formula & space group & system & theory & remark & result \\
\hline
tetragonal Mn$_2$RhGe & P4/mmm & - & HSE03 & - & volume 15 A^3/atom \\
orthorhombic IF$_3$ & Cmc2$_1$ & - & DFT (LDA) & doubtful & lowest optical phonon frequency at Γ (imaginary shown as negative) 101.7 cm^-1 \\
ZrS3 & P21/m & +2.25% uniaxial strain along [100], other dimensions held & GFN1-xTB (tight binding) & doubtful: it relaxed to a cell whose proportions differ from the given one's by over 8% & lowest optical phonon frequency at Γ (imaginary shown as negative) 76.62 cm^-1 \\
trigonal Co$_3$Ag$_2$Ni$_3$ & P3m1 & - & DFT (PBEsol) & - & single-crystal elastic constant C13 107.6 GPa; single-crystal elastic constant C33 310.7 GPa; single-crystal elastic constant C44 42.28 GPa; largest single-site spin moment (m$_{max}$) 1.776 Bohr magnetons; VRH Poisson's ratio 0.342; polycrystalline longitudinal elastic wave velocity v$_l$ 5.323 km s⁻¹ \\